DFT results

## surface-hydroxylated (1̄11)-oriented monoclinic HfO₂ carrying 2.3 terminally bound and 2.3 bridged OH per nm², reaction O-H* + Hf(NMe2)4 → O-Hf(NMe2)3* + HNMe2 (Hf(NMe2)4 = tetrakis(dimethylamido)hafnium) at a full inhibitor layer of (dimethylamino)trimethylsilane (bound by SiMe3(NMe2) + H* → SiC3H9* + C2H7N; 3.1 per nm²), surface cell area 1.31 nm²
ωB97M-V//r2SCAN+rVV10 results
remark: not checked against measurements; from a constrained structure, not a true saddle
TS energy relative to separated reactants: 3.64 eV
ΔE‡ (from the adsorbed state): 4.41 eV
transition-state energy difference between the inhibited and uninhibited surfaces (inhibited − uninhibited, each at its best site): 6.68 eV

## bare Mo(110) versus amorphous HfO2 with 6.7 F per nm², initial uptake of MoOCl4 with no inhibitor, precursor at 10 Pa
transition-state theory on optB88-vdW//r2SCAN+rVV10 (no better than guessing on published processes) results
remark: r2SCAN+rVV10 missed its lab check on sticking probabilities; first steps on ideal surfaces, not a film's selectivity; one patch of a glass that a learned potential made; the slab has a lower form; this approach missed its lab check on selectivity; uptake on Mo(110) may be too high; uptake on fluorinated HfO2 may be too low
log10 uptake-rate selectivity of Mo(110) over fluorinated HfO₂ at 250 °C: 0.8

## amorphous SiO₂ film surface with an areal OH density of 4.1/nm², reaction O-H* + RuO4 → O-RuO3(OH)* at a full inhibitor layer of (dimethylamino)dimethyl(octyl)silane (bound by SiMe2(nOct)(NMe2) + H* → SiC10H23* + C2H7N; 2.8 per nm²), less one molecule per cell,, surface cell area 1.45 nm²
optB88-vdW//r2SCAN+rVV10 results
remark: not checked against measurements; one patch of a glass that a learned potential made; the reference layer relaxed to a lower form; the slab has a lower form
reaction energy with the products still adsorbed, referenced to the separated reactants: 0.73 eV

## Ru(0001) (clean surface), reaction HfCp(NMe2)3 → Hf(C5H5)(NMe2)2* + NMe2* (HfCp(NMe2)3 = (cyclopentadienyl)tris(dimethylamido)hafnium) at a full inhibitor layer of 1-octanethiol (bound by OctSH → C8H17S* + ½ H2; 5.7 per nm²), less one molecule per cell,, surface cell area 1.57 nm²
optB88-vdW//r2SCAN+rVV10 results
remark: not checked against measurements; from a constrained structure, not a true saddle; the inhibitors move aside, over an unknown barrier; the reference layer relaxed to a lower form
TS energy relative to separated reactants: 5.15 eV
ΔE‡ (from the adsorbed state): 5.95 eV
transition-state energy difference between the inhibited and uninhibited surfaces (inhibited − uninhibited, each at its best site): 6.85 eV